DFT results

crystal	symmetry	system	method	remark	result	experiment
MgO<sub>2</sub>Zn	#8	Cm order with 50% unlike pairs	PBE+D3(BJ)	doubtful: it includes the strain energy of another functional's geometry	total energy minus that of the Cm configuration in which 56% of pairs are unlike 0.451 meV/atom	-
Cd5Zn5S2Te8	Cm	-1% biaxial strain in the (100) plane	DFT (PBEsol)	doubtful: the gap is so narrow that the bands may be inverted	m<sub>h</sub>* (harmonic average over directions) 0.159 m₀	-
HfO<sub>4</sub>Zr	#7	-	DFT (PBEsol)	-	CBM effective mass 1.38 m₀	-
C<sub>2</sub>HfTi	#123	-	PET-OMAD-S (machine-learned potential)	-	Voigt–Reuss–Hill shear modulus 159.7 GPa; E<sub>Hill</sub> 394.5 GPa; stiffness matrix element C11 456.1 GPa; stiffness matrix element C12 183.9 GPa; stiffness matrix element C13 105.0 GPa; stiffness matrix element C33 532.5 GPa	-
Ga<sub>16</sub>Mn<sub>3</sub>Y<sub>4</sub>	#123	-	DFT (PBE)	-	lattice parameter a 6.074 Å; lattice parameter c 11.36 Å	-
BaCaHf<sub>2</sub>O<sub>6</sub>	#123	-	DFT (PBE)	doubtful	mean atomic volume 14.3 Å³/atom	-
AuCu<sub>2</sub>In	#216	at 4 GPa	DFT (PBEsol)	without LO-TO splitting	ω<sub>max</sub>(Γ) 177 cm⁻¹	-
ZrS3	P21/m	+1% biaxial strain in the (001) plane	GFN1-xTB (tight binding)	doubtful: it relaxed to a cell whose proportions differ from the given one's by over 8%	lowest q = 0 optical phonon frequency ν<sub>opt</sub> (minus sign if imaginary) 78.32 cm⁻¹	-
Al<sub>3</sub>RhTi<sub>2</sub>	#25	-	r2SCAN meta-GGA	-	density of electronic states g(E) within roughly 0.4 eV on either side of the Fermi level 0.699 states/eV per atom	-
BaBiNaNbO<sub>6</sub>	#216	-	DFT (PBEsol)	-	density of electronic states g(E) within roughly 0.2 eV on either side of the Fermi level 0.179 states/eV per atom	-
MoO<sub>6</sub>Re	#123	+2% biaxial strain in the (001) plane	DFT (PBEsol)	-	strain along the (001) plane normal -0.309 %	-
Al<sub>2</sub>CuNi	#187	-	EAM (force field)	doubtful: it relaxed to a cell whose proportions differ from the given one's by over 8%	Voigt–Reuss–Hill shear modulus 23.28 GPa; E<sub>Hill</sub> 63.18 GPa; stiffness matrix element C11 116.2 GPa; stiffness matrix element C12 70.05 GPa; stiffness matrix element C13 47.14 GPa; stiffness matrix element C33 107.1 GPa	-
WMo3S8	Imm2	-1.5% biaxial strain in the (010) plane	PBE+D3(BJ)	-	lattice parameter a 3.102 Å; unit-cell parameter b 24.28 Å; lattice parameter c 5.374 Å; calculated density 5.973 g cm⁻³; mean NN distance 2.391 Å; shortest bond length from Mo to its first coordination sphere 2.390 Å	-
Sc4AsN3	Cm	on the lattice of In4AsN3	r2SCAN meta-GGA	-	mean NN distance 2.133 Å; average distance from the Sc site to its first coordination shell 2.243 Å	-
O<sub>4</sub>TiZr	#115	-	DFT (PBEsol)	-	calculated density 5.426 g cm⁻³; mean NN distance 1.981 Å; lattice parameter a 3.476 Å; lattice parameter c 5.143 Å; Ti-site bond length averaged over the 4 nearest neighbours 1.951 Å	O4TiZr (orthorhombic, Pbcn): density 5.15 g/cm³ (theoretical density from unit cell)
Ti<sub>3</sub>Zn	#221	on the lattice of Ti3Ag	WC	-	D(E<sub>F</sub>) 1.065 states/eV per atom; average v<sub>F</sub> 1.815 10⁵ m/s	-